Calculated properties

Task: estimate the optB88-vdW//rev-vdW-DF2 result for adsorbed CO₂ on Ru(0001) with preadsorbed CO at 9.8 per nm² (1.02 nm² surface supercell) (remark: the same calculation in rev-vdW-DF2 missed its lab check on clean surfaces; it binds differently on the clean surface).
Answer: change in adsorption energy from the clean surface (positive if weaker) -0.12 eV

Task: estimate the optB88-vdW//rev-vdW-DF2 result for SiH₃SiHSiH₃/CoSi₂(111) (Si-terminated, Si precoverage 16.1 nm⁻²) (1.12 nm² surface supercell) (remark: the same calculation in rev-vdW-DF2 missed its lab check on clean surfaces; a bond is so stretched that an adsorbate may be little more than its pieces; an adsorbed state may be short-lived).
Answer: change in adsorption energy from the clean surface (positive if weaker) 0.30 eV

Task: estimate the r2SCAN+rVV10//rev-vdW-DF2 result for MoH2Cp2 adsorbed on Mo(110) precovered with 11.4 O per nm² (1.75 nm² cell) (remark: the same calculation in rev-vdW-DF2 missed its lab check on clean surfaces; an adsorbed state may be short-lived; it may split as it lands; the layer has a lower arrangement that the search missed; it binds differently on the clean surface).
Answer: change in adsorption energy from the clean surface (positive if weaker) 0.89 eV

Q: What does RPBE//rev-vdW-DF2 give for N₂H₄ adsorbed on the MeCp-precovered Ir(111) surface (1.9 MeCp/nm²) (1.61 nm² surface supercell) (remark: the same calculation in rev-vdW-DF2 missed its lab check on clean surfaces; the clean surface's cell may differ in width)?
A: The change in adsorption energy from the clean surface (positive if weaker) is 0.43 eV.